## Zr2TiSnTe8 in P2/m, no. 10, +1% uniaxial deformation along [100]
PBE+D3(BJ) results
density of states within about 0.4 eV of the Fermi level: 0.429 states/eV per atom
energy relative to the unstrained cell: 0.181 meV/atom
uniaxial stress, positive in tension: 0.428 GPa

## NaNbS2 in P63/mmc, no. 194, biaxial ε∥ = +1.5%, (10-10) plane
PET-OMAD-S (machine-learned potential) results
remark: without LO-TO splitting
highest zone-center phonon: 391 cm⁻¹

## Cu2InAlO4 in P-3m1, no. 164, (10-10)-plane biaxial strain: +2%, cell clamped out of plane
PBEsol results
energy relative to the unstrained cell: 12.04 meV/atom
mean in-plane stress, positive in tension: 7.840 GPa

## Cd3HgZn2Te6 in P3m1, no. 156, at 1.5 GPa
PBEsol results
remark: doubtful: the gap is so narrow that the bands may be inverted
hole mass (harmonic mean over directions): 0.104 m_e